Calculated properties

Ti<sub>4</sub>TaCu<sub>3</sub> [P4/mmm] by MACE-MPA-0 (machine-learned potential) (remark: without LO-TO splitting) -> highest-frequency Γ mode without LO–TO splitting 227 cm^-1
SrIrO<sub>3</sub> [Imma] by r²SCAN -> lowest q = 0 optical phonon frequency ν<sub>opt</sub> (minus sign if imaginary) 86.27 cm^-1
Sc<sub>2</sub>SbSe [P4/mmm] by MACE-MPA-0 (machine-learned potential) -> lowest q = 0 optical phonon frequency ν<sub>opt</sub> (minus sign if imaginary) 61.38 cm^-1
strontium tin oxide [Cmcm] by r²SCAN -> lowest q = 0 optical phonon frequency ν<sub>opt</sub> (minus sign if imaginary) 93.48 cm^-1
potassium lanthanum sulfide [R-3m], -3% uniaxial strain along [1-100] by PBEsol+D3 -> lowest q = 0 optical phonon frequency ν<sub>opt</sub> (minus sign if imaginary) 99.45 cm^-1
ordered Mg<sub>0.4</sub>Cd<sub>0.4</sub>Hg<sub>0.2</sub>Se<sub>0.2</sub>Te<sub>0.8</sub> [Cm] by LDA (remark: doubtful: it includes the strain energy of another functional's geometry) -> mixing energy relative to Cd<sub>4</sub>HgSeTe<sub>4</sub> and Mg<sub>4</sub>HgSeTe<sub>4</sub> in the Imm2 structure 1.944 meV/atom
TaTiSi [I4/mmm] by r²SCAN -> lowest q = 0 optical phonon frequency ν<sub>opt</sub> (minus sign if imaginary) 100.4 cm^-1
Ge3Si5 [P-4m2], +1.2% biaxial strain in the (110) plane by GFN1-xTB (tight binding) -> atomic volume 23.1 Å³/atom
Li3Tl [Fm-3m], -0.5% biaxial strain in the (111) plane by PBEsol+SOC -> density of states N(E) averaged over approximately E<sub>F</sub> ± 0.2 eV 0.390 states/eV per atom, mean Fermi speed 7.944 10⁵ m/s
BaGeAs2O8 [C2/m] by GW (G0W0 from r2SCAN) -> theoretical smallest direct gap 6.129 eV
TaVNbRu [P4mm] by r²SCAN -> atomic volume 15.7 Å³/atom
Gd<sub>3</sub>RbTl<sub>2</sub>S<sub>6</sub> [C2/m] by SevenNet-l3i5 (machine-learned potential) -> atomic volume 27.6 Å³/atom